Simulation summary

rev-vdW-DF2 on r2SCAN+rVV10 geometries predicts that one Sr atom on free-standing monolayer h-BN with a single N vacancy (remark: the same calculation in r2SCAN+rVV10 missed its lab check) has a depth of the deepest binding site below the free-atom energy (positive if bound) of 1.32 eV, a transition-state energy for penetration relative to the free atom of 4.84 eV, a lowest-energy-site energy with respect to an adatom on the pristine monolayer of -1.09 eV and an energy of the penetration transition state referenced to the adatom on the pristine sheet of 5.07 eV.
r²SCAN predicts that Zn on Si's site in diamond cubic Si (Fd-3m) (in its lowest form at each charge) (remark: the spin is unsure) has an acceptor ionization energy (-/0) of 0.16 eV, a pressure coefficient of ε(0/-1) − EV of -4 meV/GPa and a ∂(E_CBM − ε(0/-1))/∂P of -14 meV/GPa. As measured, Si (Fd-3m) has a defect level above the valence band of 0.31 eV (for Zn, 300 K, acceptor).
r²SCAN gives substitutional Sn on the Si site at the Si-core 90° Shockley partial in the basal plane of SiC (silicon carbide) (P63mc) (4H polytype, Burgers vector 1/3⟨1-100⟩, line along ⟨11-20⟩, glide plane (0001), core structure: glide set, with the double-period reconstruction, one defect per 12.3 Å of line) (remark: this method missed its lab check in Si) a defect–dislocation interaction energy, attraction counted as positive, Fermi energy 0.48 eV above the valence band edge of 0.95 eV and a defect–dislocation interaction energy, attraction counted as positive, Fermi energy 2.4 eV above the valence band edge of 0.95 eV.
RPBE//rev-vdW-DF2 gives splitting of chemisorbed CH2CH into adsorbed CH2C and a hydrogen adatom on Si-terminated MoSi2(112) with the tetragonal structure (remark: not checked against measurements; the surface itself rearranges) a surface reaction energy ΔE, each adsorbate in its own cell of 0.10 eV.
r²SCAN predicts that Cr on In's site in bixbyite In2O3 (Ia-3) (on the In site with 6 O neighbours at a mean 2.18 Å, net spin 2 μB at charge +1 and 3 μB at charge 0, in a metastable form at charge +1) (remark: from an extrapolated curve; such barriers missed their lab check, and real ones can be far lower) has a nonradiative electron capture barrier in the Marcus approximation, charge state +1 before capture of 0.01 eV.
HSE06 gives Mg-W co-doped m-ZrO2 (P21/c), 3.12 cat% Mg and 3.12 cat% W (fully relaxed, single Zr30MgWO64 SQS) (remark: not checked against measurements) a smallest pseudocubic lattice constant of 5.141 Å, an intermediate pseudocubic lattice parameter of 5.182 Å and a longest pseudocubic lattice constant of 5.320 Å.
optB88-vdW//r2SCAN+rVV10 gives MoO2Br2 adsorbed on a full inhibitor layer of acetylacetone (enol) (bound by Hacac → C5H7O2* + ½ H2; 3.3 per nm²), less one molecule per cell, on bare Mo(110) surface (in-plane cell area 1.54 nm²) (remark: not checked against measurements) an energy of molecular adsorption, with negative values meaning bound of -3.95 eV.
r²SCAN predicts that an O atom (bonded to 3 In; 3.36 Å from the defect) at interstitial H (charge -1; as H on metal; nearest metals Ga at 1.7 Å, Zn at 1.8 Å, Ga at 2.5 Å, In at 2.9 Å and In at 3.2 Å) in amorphous InGaZnO4 (cooled at 3 K/ps) (remark: such values missed their lab check; a learned potential made the glass; usually not the lowest form at this charge) has a C_Q (e²qQ/h) of ¹⁷O of 3.59 MHz and a ηQ of 0.56.
r2SCAN+rVV10 predicts that Ta(110)-supported Pd6 cluster (lowest-energy geometry found, no chemical reaction with the support) (remark: this method missed its lab check) has an energy gain per atom on clustering of isolated adatoms (positive if clustering is favorable) of 0.00 eV, a detachment energy of one atom to an isolated adatom of -0.26 eV, a per-atom atomisation energy of the adsorbed cluster into gas-phase atoms, leaving the clean slab of 5.46 eV, a fragmentation energy into adsorbed clusters of 4 and 2 atoms of -0.19 eV and a fragmentation energy into adsorbed clusters of 3 and 3 atoms of -0.17 eV.
HSE06 gives Cd on Si's site in Si2ON2 (Cmc21) (remark: this charge state isn't settled) a minimum Cd–O interatomic distance in charge state -1 of 2.00 Å, a Cd off-site displacement, q = -1 of 0.34 Å, a minimum Cd–O interatomic distance in charge state -2 of 2.03 Å, a Cd off-site displacement, q = -2 of 0.29 Å, a minimum Cd–N interatomic distance in charge state -4 of 2.18 Å and a Cd off-site displacement, q = -4 of 0.80 Å.
HSE06 ΔSCF on r2SCAN geometries gives Cl on O's site next to interstitial H in monoclinic ZrO2 (P21/c) (charge +2, on the O site with 3 Zr at 2.05 to 2.16 Å, atom: Cl with 5 Zr at 2.44 to 3.29 Å and 9 O at 2.64 to 3.08 Å, part of the defect) (remark: such values missed their lab check, which had only other elements) a Cl 2p XPS chemical shift vs. Cl on the O site (q = +1) of 0.27 eV.
rev-vdW-DF2 gives the reaction SiHCl* → SiH* + Cl* on W(110) (remark: not checked against measurements) a surface reaction energy ΔE, each adsorbate in its own cell of -0.84 eV.
ωB97X-D3(BJ) predicts that the homogeneous gas reaction TaI5 + SiH3 → TaI4 + SiH3I (abstraction route) has a net atomic charge of Ta in the first product by Hirshfeld partitioning of 0.28 e, a Si-I distance (new bond, second product) of 2.42 Å, a Si–I Mayer bond order in the second product (new bond) of 1.14 and a Si Hirshfeld charge (product 2) of 0.28 e.
HISS predicts that substitutional S on the O site in low quartz (silicon dioxide) (net magnetization 1 μB (q = +1), 0 μB (q = 0)) (remark: such values missed their lab check) has an Eem^vert (e⁻ capture, initial q = +1) of 5.58 eV, a vertical absorption energy for exciting an electron from the defect at charge 0 to the conduction band of 7.88 eV, a vertical luminescence energy for valence-band hole capture, initial defect charge 0 of 1.10 eV and a vertical hole photoionization energy of the defect in charge state +1 of 3.40 eV.
r2SCAN+rVV10 gives scandium and niobium co-doped tetragonal-phase ZrO2 (P42/nmc), at 6.25% and 6.25% of cation sites, respectively (fully relaxed, single Zr28Sc2Nb2O64 SQS) an effective coordination number (ECN) of O of 3.2 and an average bond length of O of 2.136 Å.
r²SCAN gives bulk GaAs (F-43m) in which Bi substitutes for 6.25% of the As (N_Bi = 1.4×10²¹ cm⁻³) (periodic dopants in the neutral charge state, lattice vectors of the r2SCAN-relaxed undoped host, spin-orbit effects omitted) (remark: not checked against measurements) a L-valley offset from the conduction band edge in the undoped material of 0.411 eV and a shift of the L-point conduction band valley relative to EC after doping of -0.019 eV.